First-principles data

bare β-Ga2O3(010), surface Ga atom (bonded to 5 O; 1.7 Å below the adsorbate-free surface's top heavy atom) beside reacted SiHMe3 (split into C3H9Si (on O) and H (on Ga)), coverage 0.73 per nm² | HSE06 ΔSCF on r2SCAN+rVV10 geometries (remark: its lab check passed, but had no case like this; the surface is metastable, as it has a lower form; its calibration, in a metal, may not carry over; other products may be lower) | Ga 2p3/2 binding energy (referenced to the vacuum level of the adsorbate-free surface, calibrated to one measured line) 1123.27 eV
amorphous Ga-Zn mixed oxide with a molar Ga-to-Zn ratio of 1:1, Zn atom (bonded to 5 O at 2.02 to 2.22 Å), undefected host, quenched structure no. 5 | LAK on r2SCAN geometries (remark: such values missed their lab check; a learned potential made the glass) | electric quadrupole interaction constant C_Q(⁶⁷Zn) 11.5 MHz
HZO [#7], fluorine–magnesium complex (FO–MgHf), polar orthorhombic phase, Hf and Zr in alternate (001) planes, charge 0, spin 1/2, on the O site with 1 Hf and 2 Zr at a mean 2.11 Å, about C1 symmetry, nucleus: O with 2 Zr at 2.05 to 2.15 Å and 1 Hf at 2.13 Å, 2.78 Å from the atom with the most spin | HSE06 hybrid DFT (remark: this charge is never the stable one) | site-projected net spin of p character (PAW sphere) 0.019 electrons
CaF2 [Fm-3m], vacancy of F next to a vacancy of F, in its lowest form at each charge | HSE06 hybrid DFT (remark: the supercell may bias an open shell's anisotropy; a doubtful electronic state; not checked against measurements) | defect level E(0/-1) − Ev, hydrostatic strain with ΔV/V₀ = -1.5% 8.601 eV | defect level E(0/-1) − Ev, hydrostatic strain with ΔV/V₀ = +1.5% 8.495 eV | charge transition level ε(0/-1) relative to the VBM at -2% biaxial strain in the (001) plane, most favorable defect orientation 8.606 eV | charge transition level ε(0/-1) relative to the VBM at +2% biaxial strain in the (001) plane, most favorable defect orientation 8.360 eV | Fermi level above EV at which the stable charge state changes between 0 and -1, for the lowest-energy defect orientation at -1% strain under uniaxial stress along [110] 8.550 eV | Fermi level above EV at which the stable charge state changes between 0 and -1, for the lowest-energy defect orientation at +1% strain under uniaxial stress along [110] 8.524 eV
clean InP(001) with the (2×4) mixed-dimer reconstruction, neutral O atom on P's site, surface cell area 2.77 nm² | r2SCAN+rVV10 (remark: includes a rearrangement of the surface) | q(O) from Bader partitioning, first atomic layer -1.25 e
AlN(10-10), with one NH2 on each top Al and one H on each top N, Al atom (bonded to 3 Cl, and to 2 N of the surface) of intact adsorbed AlCl3, coverage 1.08 per nm² | r2SCAN+rVV10 | minimum Al–Cl bond length 2.13 angstrom | longest Al–Cl bond length 2.32 angstrom | r(Al_ads–N_surf) 1.96 angstrom | vertical position with respect to the top non-H surface atom prior to adsorption 1.2 angstrom
bare Al(111), surface Al atom (bonded to 9 Al, and to W of the adsorbate; 0.2 Å above the adsorbate-free surface's top heavy atom) beside the adsorbed product of the step W(CO)5* → W(CO)4* + CO* (earlier: W(CO)6 dissociates at its bond to CO), coverage 0.91 per nm² | r2SCAN on r2SCAN+rVV10 geometries (remark: the product may have lower forms) | Al Bader charge (ground state) 0.14 e | q_Bader(Al) with the core hole (hole charge included) -1.09 e
adsorbate-free monoclinic ZrO₂(1̄11), band of the symmetric Hf-O stretch of O bonded to Hf and two Zr (mixed with the skeletal bend at Zr bonded to seven O; one mode per cell) at the reacting site after the step HfCl3* → HfCl2* + Cl* (earlier: HfCl4 dissociates at its bond to Cl), 1.3 nm² supercell | rev-vdW-DF2 (remark: such values missed their lab check in r2SCAN+rVV10; the product may have lower forms) | harmonic wavenumber 640 cm⁻¹
amorphous In-Ga mixed oxide with a molar In-to-Ga ratio of 1:2, O atom (neighbours Ga at 1.84 Å (which has 3 O), Ga at 1.85 Å (4 O), In at 2.21 Å (6 O); 2.74 Å from the defect) at an O vacancy (charge +1; the missing O was bonded to 1 In and 2 Ga; nearest metals Ga at 1.6 Å, In at 1.8 Å, Ga at 2.6 Å, Ga at 3.3 Å and In at 3.4 Å) | LAK on r2SCAN geometries (remark: not checked against measurements; a learned potential made the glass; this form is never the stable one in HSE06) | isotropic ¹⁷O hyperfine constant a_iso -37.9 MHz | smallest-magnitude principal value of the ¹⁷O hyperfine tensor -26.3 MHz | ¹⁷O hyperfine principal value (intermediate in magnitude) -26.4 MHz | ¹⁷O HFC tensor principal value of greatest magnitude -61.0 MHz
Si₂Cl₆ at Si-terminated MoSi₂(112) (tetragonal polymorph) precovered by 8.1 CO per nm², 1.24 nm² surface supercell | RPBE//rev-vdW-DF2 (remark: the same calculation in rev-vdW-DF2 missed its lab check on clean surfaces; the surface itself rearranges; the layer rearranges into a lower form than its reference; an adsorbed state may be short-lived; the layer has a lower arrangement that the search missed; may include a further rebuilding of the surface) | adsorption energy ΔE_ads (exothermic negative) 0.35 eV | adsorption energy penalty vs. the clean surface (positive = weaker binding) -0.03 eV
regular Al–O bond near the Al₂O₃/In-terminated InAs(001) interface, 2.4 Å into the amorphous Al2O3 from interface 1, the upper cation-terminated (001) face of InAs against Al2O3, total charge 0, reaction: among the atoms of Al-O + H2, a step that breaks O-Al, O-Al, Al-O, Al-O, Al-O, Al-O and H-H and forms In-H, Al-O, Al-O, O-Al and O-H | RPBE (remark: one path at one site in one model; a more direct path may be much lower; HSE06 and r2SCAN have different tops; not checked against measurements) | forward activation energy 1.03 eV | reverse barrier 0.93 eV
diamond cubic silicon, aluminum–selenium complex (AlSi–SeSi), charge 0, spin 1/2, about C3v symmetry, nucleus: Si with 4 Si at 2.36 Å, 4.5 Å from the atom with the most spin, mean of 3 alike | DD-PBE0 on HSE06 geometries (remark: probably depends on the cell's size; the isotropic part lacks core polarization) | A_iso(²⁹Si) -9.42 MHz | anisotropic ²⁹Si hyperfine constant b (A∥ = a + 2b) 0.05 MHz
aqueous reaction of water with the SiO₂ model cluster Si(OH)₂F-OSi(OH)₃ that breaks the Si–O bond, associative mechanism, in pure water, 2 extra water molecules treated explicitly | PBE0-D3(BJ)/SMD//B3LYP-D4 (remark: this method missed its lab check; the change with temperature is unreliable) | base-10 logarithm of the per-bond Eyring rate (s⁻¹) in neat water at 80 °C 3.1 | base-10 logarithm of the per-bond Eyring rate (s⁻¹) in neat water at 160 °C 2.9
Zn₂SnO₄ (P₄₁₂₂) with Mo replacing 6.25% of the Zn atoms, i.e. 1.5×10²¹ Mo atoms per cm³, dopants: neutral and periodic, site neighbors: 6 O, lattice: undoped r2SCAN, SOC: off | TASK on r2SCAN geometries (remark: not checked against measurements) | doping-induced shift of the lowest level of the split valence band edge (majority spin) -0.456 eV | spectral weight w of the lowest-lying sublevel of the majority-spin valence-band edge 10 % | doping-induced energy shift of the second-lowest VBM sublevel, majority spin -0.099 eV | host VBM character of the second-lowest VBM-derived majority-spin level 41 % | ΔE of the third-lowest VBM-derived level on doping, majority spin 0.006 eV | percentage spectral weight of the third-lowest split VBM level, majority-spin channel 29 %
amorphous In-Ga mixed oxide with a molar In-to-Ga ratio of 1:1, Ga atom (bonded to 4 O; 3.26 Å from the defect) at interstitial H (charge -1; as a hydroxyl; nearest metals Ga at 2.3 Å, Ga at 2.6 Å, In at 2.6 Å, Ga at 2.7 Å and In at 2.7 Å) | HSE06 on r2SCAN geometries (remark: such values missed their lab check; a learned potential made the glass; metals trap two of the electrons, and in HSE06 such forms are almost never as stable as charge +1; includes a lasting rearrangement of the glass) | ⁷¹Ga quadrupole coupling constant (C_Q) 19.0 MHz
the reaction Si3H8* + Cl* → SiH3SiH2SiH2* + HCl* on Si-terminated CoSi2(111) precovered with 9.0 Cl per nm², 1.12 nm² cell | RPBE//rev-vdW-DF2 (remark: the surface itself rearranges; the layer rearranges into a higher form than its reference, and a lower one may exist; the barrier may be too high, as the path starts above the reactants' lowest state; may include a further rebuilding of the surface; a lower path may have been missed; only an estimate, as no saddle converged) | activation energy Ea (reference: reactants adsorbed separately) 4.68 eV | reverse barrier referenced to the products adsorbed separately 3.35 eV
amorphous In-Zn mixed oxide with a molar In-to-Zn ratio of 1:5, O atom (of a hydroxyl; neighbours Zn at 2.03 Å (which has 4 O), Zn at 2.13 Å (5 O), In at 2.19 Å (5 O); H at 1.011 Å; 1.01 Å from the defect) at interstitial H (charge -1; as a hydroxyl; nearest metals Zn at 2.5 Å, Zn at 2.6 Å, Zn at 2.6 Å, Zn at 2.7 Å and In at 2.7 Å) | HSE06 on r2SCAN geometries (remark: such values missed their lab check; a learned potential made the glass; it may ionize in a larger cell; metals trap two of the electrons, and in HSE06 such forms are almost never as stable as charge +1; includes a lasting rearrangement of the glass) | oxygen-17 quadrupolar coupling C_Q -3.85 MHz | quadrupole asymmetry parameter η 0.73
ferroelectric orthorhombic hafnium oxide, yttrium–hydrogen complex (Y_Hf–Hᵢ), charge +1, spin 1/2, about C1 symmetry, nucleus: Hf with 7 O at 2.05 to 2.22 Å, 2.15 Å from the atom with the most spin | DD-PBE0 on HSE06 geometries (remark: the electron may be partly the host's own) | Voronoi spin population of the atom -0.018 electrons
MeOH adsorbed on bare amorphous Al2O3, coverage 0.90 per nm², reacted: split into CH3O (on Al) and H (on O), 1 O-H bond opened | rev-vdW-DF2//r2SCAN+rVV10 (remark: not checked against measurements; one small patch, and a learned potential made the glass; other products may be lower) | reactive adsorption energy relative to the gas-phase molecule (negative = exothermic) -2.05 eV
β-silicon nitride [#176], magnesium–silicon complex (MgSi–SiN), at the N site with 3 Si neighbors (average distance 1.74 Å), spin moment 1 μB in the -2 charge state and 0 μB in the -3 charge state | HISS + one-dimensional multiphonon theory with HSE06 coupling (remark: the pair isn't bound at some charges; the repulsion is overstated; depends on where the coupling is taken; such values missed their lab check badly, and real capture can be far faster) | direct multiphonon electron capture cross-section at room temperature, charge state -2 1e-19 cm²
B on C's site near the interface of SiO2 on 4H-SiC(11-20), 2.2 Å into the 4H-SiC from interface 1 | TASK (remark: one site in one model; a metastable level in HSE06; includes a wider rearrangement of the stack; the same calculation in HSE06 missed its lab check) | (+1/0) charge transition level above the VBM of 4H-SiC 0.91 eV | (0/-1) charge transition level above the VBM of 4H-SiC 0.69 eV
amorphous GeS2, one HF molecule, at one cell's lowest site, centred 3.04 Å from the nearest atom of the undisturbed glass, closest contacts H to S 2.14 Å and F to S 3.04 Å | r2SCAN+rVV10 (remark: not checked against measurements; a learned potential made the glass) | energy of solution from the gas phase (negative if energetically favourable) -0.50 eV | ZPE correction to the solution energy 0.05 eV
carbon [#227], substitutional iron atom (FeC), net charge: +1, unpaired electrons: 1 | r2SCAN meta-GGA | radial distance R of the 4 nearest C atoms from Fe 1.75 angstrom | k_stretch(Fe–C) for the 4 nearest C atoms 26.1 eV/Å²
La,P co-doped antipolar orthorhombic Pbca HfO₂ with 9.38% La and 9.38% P on the cation sites, fully relaxed, single Hf₂₆La₃P₃O₆₄ SQS | r2SCAN meta-GGA (remark: not checked against measurements) | smallest of the three pseudocubic lattice parameters 5.054 angstrom | intermediate axis length of the pseudocubic unit cell 5.088 angstrom | longest cell edge in the pseudocubic setting 5.324 angstrom